First-principles data

[SCAN] trirutile MgBi2O6 (remark: doubtful: it includes the strain energy of another functional's geometry): ΔHf = -1.35 eV per atom
[r2SCAN] CuBGe4N4 (P-43m, No. 215): calculated electronic band gap = 0.79 eV
[LAK] Hf2OF5 (Immm): calculated electronic band gap = 0.00 eV
[PBEsol] TiTa5Ge3 (R3, No. 146), -0.8% biaxial strain in the (0001) plane: mean density of states in a window of roughly ±0.2 eV centred on EF = 0.501 states/eV per atom, energy difference ΔE with respect to the unstrained lattice = 0.992 meV per atom, average in-plane normal stress (+ tensile, − compressive) = -0.994 GPa
[SCAN0] CsBrF6 (R-3m, No. 166), on the lattice of CsClF6: calculated electronic band gap = 6.13 eV
[LDA] 87R-SiC, +2.4% biaxial strain in the (0001) plane, other dimensions held: calculated direct gap Eg,dir = 3.012 eV [measured: unstrained SiC (cubic, F-43m): smallest direct gap 6.0 eV (300 K)]
[rev-vdW-DF2] C2As2F12N2Te4 (P21/c, No. 14), at 8 GPa: electron effective mass m* = 0.65 mₑ
[HSE06] CdHgZn4Se6 (P3m1, No. 156): electron effective mass m* = 0.11 mₑ
[PBEsol] spinel MgSc2S4, +3% uniaxial strain along [001]: mass density = 2.703 g/cc, average distance from each atom to its closest neighbor = 2.479 Å, minimum distance from Sc to its nearest neighbors = 2.561 Å, longest Sc–neighbour distance in the first coordination sphere = 2.585 Å, average strain perpendicular to the loading direction = -1.212 %
[HSE06+D3(BJ)] O (C2/m, No. 12), at 3 GPa (remark: doubtful): electron effective mass m* = 1.20 mₑ
[HSE06] Co4Ge (C2/c, No. 15): mean density of states in a window of roughly ±0.2 eV centred on EF = 0.190 states/eV per atom, spin polarization ratio near the Fermi energy = 11.16 %, largest on-site spin moment = 1.915 μB
[r²SCAN-L] Be3HgS4 (P-43m): ΔHf = -0.81 eV per atom
[PBEsol] ordered AlP0.625As0.375 (Amm2, No. 38): vL (polycrystal) = 6.924 km/s, transverse elastic wave velocity in the polycrystal = 3.866 km/s, elastic-constant Debye temperature TD = 462.1 K
[PBEsol] NiAgRu3 (Cm, No. 8): ⟨dNN⟩ (Ru site, 12-fold coordination) = 2.661 Å
[EV93] ZrSSe (Pmn21, No. 31): electron effective mass m* = 1.10 mₑ
[SevenNet-l3i5 (machine-learned potential)] La2TiZnAs2O2 (P-4m2, No. 115) (remark: without LO-TO splitting): top zone-centre optical mode = 398 cm^-1
[SCAN] ordered GaSb0.25As0.75 (Cmc21, No. 36) (remark: doubtful: it includes the strain energy of another functional's geometry): ΔHf = -0.28 eV per atom
[r2SCAN] Nb3RhCo4Ir4 (P2/m): ⟨dNN⟩ (Nb site, 12-fold coordination) = 2.674 Å
[HSE06+D3] Al6Te2Se3S (P3m1, No. 156), -1% biaxial strain in the (0001) plane: electron effective mass m* = 0.46 mₑ
[rev-vdW-DF2] MnPtO4 (C2/m, No. 12): volume = 11.3 A^3/atom
[r2SCAN] Zr2TiGa3 (P4/mmm): ΔHf = -0.46 eV per atom
[r2SCAN] Co2PtPd (P4/mmm) (remark: without LO-TO splitting): top zone-centre optical mode = 255 cm^-1
[r2SCAN] In2BiSe (R-3m, No. 166): volume = 27.9 A^3/atom
[DD-RSH-CAM] BaSn2O3 (C2/c, No. 15), at 2 GPa: calculated direct gap Eg,dir = 2.500 eV